Computed values

Q: What does r2SCAN+rVV10 give for the reaction Si2Cl6 → SiCl3* + SiCl3* (dissociative adsorption; SiCl3 = trichlorosilyl) on bare Cu2O(111) (1.24 nm² cell) (remark: other bonds change too)?
A: The length of the newly formed Si–O bond in the product is 1.58 Å and the length of the newly formed Si–Cu bond in the product is 2.20 Å.

Q: What does r²SCAN give for Li interstitial at the In-core 30° Shockley partial dislocation in indium phosphide (InP) (F4̄3m) (Burgers vector 1/6⟨112⟩, line along ⟨110⟩, glide plane (111), core structure: glide set, with its core atoms paired along the line, one defect per 16.7 Å of line)?
A: The distance between Li and its closest neighboring atom at the core, charge +1 is 2.59 Å, the net atomic charge of Li at the dislocation core from Löwdin population analysis, charge state +1 is 0.77 e, the distance r from the core center, most stable site, charge state +1 is 2.1 Å and the excess Voronoi cell volume in the defect-free core at its preferred segregation site (charge state +1) is 2.1 %.

Task: estimate the HSE06 result for interstitial Ar in B-Nb2O5 (C2/c) (with the pure elements as reservoirs) (remark: a lower state may be missing; the guest may have taken a host atom's site; not checked against measurements).
Answer: defect formation energy of the +3 charge state for EF at the valence band edge -0.75 eV

Q: What does r²SCAN give for an O vacancy close to an interface in the HfO₂:Al/SiO₂/Si(001) stack (0.8 Å into the amorphous SiO2 from interface 2, the first interface of SiO2 with HfO2, total charge 0, reaction: Si-Si + H2 → Si-H + H-Si) (remark: one path at one site in one model; may include a change elsewhere in the stack; not checked against measurements)?
A: The ΔEIS vs. neutral site + H₂(g) is 0.13 eV, the transition-state energy relative to the isolated neutral site and gas-phase H₂ is 2.77 eV and the formation energy of the final state from the neutral site and gas-phase H₂ is -0.10 eV.